Calculated properties

formula; space group; case; experiment; functional; remark; result
Al2AsN; Cm; -; -; DFT (PBEsol); -; volume 15.6 Å³/atom
In5P4As; I-4m2; -; -; MACE-MPA-0 (machine-learned potential); without LO-TO splitting; highest zone-center phonon 317 cm-1
ordered CdSe0.5S0.5; P-4m2, No. 115; neutral Se monovacancy, 32-atom cell; -; HSE06@PBE; -; "theoretical widest gap near the Fermi level 2.382 eV; theoretical gap between filled and empty levels 2.382 eV"
cadmium dichloride (CdCl2); R-3m, No. 166; isolated sheet, 1 layer; -; DFT (PBE); doubtful: it includes the strain energy of another functional's geometry; formation energy -1.14 eV/atom
cadmium(II) telluride (CdTe); -; (110) surface, 7.0 Å film; bulk CdTe (sphalerite, F-43m): band gap = 1.5 eV (at Γ); HSE06@PBE; -; theoretical smallest direct gap 2.109 eV
AuCuInLu; F-43m, No. 216; -; -; DFT (PBE); -; volume 19.4 Å³/atom
Li2SnWO6; R3; neutral W vacancy, 40-atom cell, from the pure elements; -; DFT (r2SCAN); doubtful: it includes the strain energy of another functional's geometry; formation energy 17.79 eV
ordered Cd0.5Zn0.5O; R3m, No. 160; -; -; DFT (PBEsol); -; formation energy -1.20 eV/atom